crystal; space group; system; theory; result
cubic Ca4TiAs4; #218; -; r2SCAN meta-GGA; "density 3.58 g cm⁻³; energy above the lowest-energy combination of other phases -18 meV per atom; cohesive energy per atom 4.04 eV atom⁻¹"
rhombohedral ZnGaSi2P4; #166; -; r²SCAN+rVV10; "density 4.16 g cm⁻³; energy above the lowest-energy combination of other phases 367 meV per atom; cohesive energy per atom 3.57 eV atom⁻¹; N(EF) 0.27 per eV per atom"
monoclinic Mn2WO7; #15; -; r²SCAN+U+rVV10; "density 6.76 g cm⁻³; energy above the lowest-energy combination of other phases 55 meV per atom"
triclinic BiTi2O5; #2; -; r²SCAN+U+rVV10; "density 6.14 g cm⁻³; energy above the lowest-energy combination of other phases 53 meV per atom; N(EF) 0.03 per eV per atom"
cubic Zn2CrS4; #227; -; r²SCAN+rVV10; "density 4.11 g cm⁻³; energy above the lowest-energy combination of other phases 357 meV per atom; cohesive energy per atom 3.37 eV atom⁻¹; N(EF) 0.38 per eV per atom"
orthorhombic Zn3SnSe5; #21; -; r²SCAN+rVV10; "density 5.34 g cm⁻³; energy above the lowest-energy combination of other phases 21 meV per atom; cohesive energy per atom 3.13 eV atom⁻¹"
RbFe5Ti5F36; P2/m; -; r²SCAN+U; density 2.98 g cm⁻³
Ba3Sr4Gd3Lu3NiTe12; R3; -; r2SCAN meta-GGA; "density 6.02 g cm⁻³; cohesive energy per atom 4.37 eV atom⁻¹"
orthorhombic MnAl3Ge; #63; -; r2SCAN meta-GGA; "density 4.02 g cm⁻³; energy above the lowest-energy combination of other phases 122 meV per atom; cohesive energy per atom 3.63 eV atom⁻¹; N(EF) 0.35 per eV per atom"
tetragonal Zn4AsTeSeI; #82; -; SCAN; density 5.35 g cm⁻³
trigonal Rh2Sn6Ge; #164; -; r2SCAN meta-GGA; "density 7.55 g cm⁻³; energy above the lowest-energy combination of other phases 59 meV per atom; cohesive energy per atom 4.03 eV atom⁻¹; N(EF) 0.37 per eV per atom"
tetragonal Sr2FeO3F; #129; -; r²SCAN+U; "density 5.04 g cm⁻³; energy above the lowest-energy combination of other phases 3 meV per atom"
InRuO3; P21/c; -; r2SCAN meta-GGA; "density 7.72 g cm⁻³; energy above the lowest-energy combination of other phases 212 meV per atom; cohesive energy per atom 4.69 eV atom⁻¹; N(EF) 0.10 per eV per atom"
orthorhombic CsIrZnH6; #62; spin-paired calculation; r2SCAN meta-GGA; "density 6.08 g cm⁻³; cohesive energy per atom 2.82 eV atom⁻¹"
orthorhombic YScAl2O6; #26; -; r2SCAN meta-GGA; "density 4.83 g cm⁻³; energy above the lowest-energy combination of other phases 41 meV per atom; cohesive energy per atom 6.82 eV atom⁻¹"
orthorhombic MoPO4; #74; -; r²SCAN+U; "density 3.87 g cm⁻³; energy above the lowest-energy combination of other phases 24 meV per atom"
tetragonal Zn2InAsN4; #121; -; r2SCAN meta-GGA; "density 6.35 g cm⁻³; energy above the lowest-energy combination of other phases 5 meV per atom; cohesive energy per atom 3.53 eV atom⁻¹"
Ag2Nb2S5; Pmc21; -; r²SCAN+rVV10; "density 5.59 g cm⁻³; energy above the lowest-energy combination of other phases 17 meV per atom; cohesive energy per atom 4.77 eV atom⁻¹"
monoclinic In2VAsSe6; #7; -; r²SCAN+rVV10; "density 5.44 g cm⁻³; energy above the lowest-energy combination of other phases 58 meV per atom; cohesive energy per atom 3.52 eV atom⁻¹"
trigonal KBiTe; #164; -; optB86b-vdW; "density 4.69 g cm⁻³; energy above the lowest-energy combination of other phases 168 meV per atom; N(EF) 0.02 per eV per atom"
rhombohedral HfSi2N4; #148; -; r²SCAN+rVV10; "density 5.80 g cm⁻³; energy above the lowest-energy combination of other phases 99 meV per atom; cohesive energy per atom 6.52 eV atom⁻¹"
monoclinic Fe2Ni2Ir; #11; -; r2SCAN meta-GGA; "density 11.47 g cm⁻³; energy above the lowest-energy combination of other phases 74 meV per atom; cohesive energy per atom 5.24 eV atom⁻¹; N(EF) 0.61 per eV per atom"
monoclinic Cu2CrO5; #15; -; r2SCAN meta-GGA; "density 4.73 g cm⁻³; energy above the lowest-energy combination of other phases 31 meV per atom; cohesive energy per atom 4.42 eV atom⁻¹"
Fe2AgGe; P-3; -; r2SCAN meta-GGA; "density 8.61 g cm⁻³; energy above the lowest-energy combination of other phases 62 meV per atom; cohesive energy per atom 4.01 eV atom⁻¹; N(EF) 0.39 per eV per atom"
tetragonal Rh3V2O10; #113; -; r²SCAN+rVV10; "density 6.29 g cm⁻³; energy above the lowest-energy combination of other phases 20 meV per atom; cohesive energy per atom 5.42 eV atom⁻¹; N(EF) 0.20 per eV per atom"
tetragonal CaLaO2; #141; -; r2SCAN meta-GGA; "density 5.62 g cm⁻³; energy above the lowest-energy combination of other phases 120 meV per atom; cohesive energy per atom 5.95 eV atom⁻¹; N(EF) 0.31 per eV per atom"
triclinic Cu4AuPO4; #2; -; r²SCAN+rVV10; "density 7.52 g cm⁻³; energy above the lowest-energy combination of other phases 42 meV per atom; cohesive energy per atom 4.61 eV atom⁻¹"
orthorhombic As2TeS2; #62; -; r²SCAN+rVV10; "density 4.65 g cm⁻³; energy above the lowest-energy combination of other phases 95 meV per atom; cohesive energy per atom 2.99 eV atom⁻¹"
FeInMoO6; P21; -; r²SCAN+U; "density 5.17 g cm⁻³; energy above the lowest-energy combination of other phases 81 meV per atom"
Cu3GaO3; P-1; -; r2SCAN meta-GGA; "density 6.22 g cm⁻³; energy above the lowest-energy combination of other phases 140 meV per atom; cohesive energy per atom 4.24 eV atom⁻¹"
Sc2NbO5; P21/c; -; r2SCAN meta-GGA; "density 4.68 g cm⁻³; energy above the lowest-energy combination of other phases 71 meV per atom; cohesive energy per atom 7.00 eV atom⁻¹"
RbFeSiO4; Pna21; -; r²SCAN+U; "density 3.43 g cm⁻³; energy above the lowest-energy combination of other phases -20 meV per atom"